Calculations on IrNiPt2Si4 (Pm, monoclinic) with DFT-r2SCAN (remark: doubtful: it includes the strain energy of another functional's geometry) yield a formation enthalpy of -0.66 eV/atom. Calculations on Al2CuGeTe5 (P3m1, trigonal) with rev-vdW-DF2 yield a formation enthalpy of -0.21 eV/atom. With DFT-PBEsol, we obtain for Al2Co2Ti3 (C2/m, monoclinic) a formation enthalpy of -0.35 eV/atom. With DFT-r2SCAN, we obtain for LaAlGe (lanthanum aluminum germanide) (I41md, tetragonal) a formation enthalpy of -0.81 eV/atom. With DFT-PBE, we obtain for GeS6SiZr (P2, monoclinic) a formation enthalpy of -0.54 eV/atom. Calculations on CN2NbV2 (Pm, monoclinic) with DFT-PBEsol yield a formation enthalpy of -0.87 eV/atom. With DFT-PBE, we obtain for rutile GeO2 (P42/mnm) a formation enthalpy of -1.47 eV/atom. In the lab, it shows a formation enthalpy of -580.2 kJ/mol (crII, 298.15 K). With SevenNet-0 (machine-learned potential), we obtain for Co2NiSi2V (Pmc21, orthorhombic) a formation enthalpy of -0.55 eV/atom. With DFT-PBE, we obtain for Ho4Pt5Ni2Si2 (Pbam) a formation enthalpy of -0.97 eV/atom. With MACE-MPA-0+D3(BJ) (machine-learned potential), we obtain for Al2LaO6Sc (P-3m1, trigonal) a formation enthalpy of -3.33 eV/atom. With WC, we obtain for As3Ga5InSb3 (P3m1, trigonal) a formation enthalpy of -0.16 eV/atom. With WC, we obtain for 10H-ZnS (P63mc) (started as P63mc) a formation enthalpy of -0.76 eV/atom. Experimentally, ZnS (sphalerite, F-43m) has a formation enthalpy of -205.98 kJ/mol (298.15 K).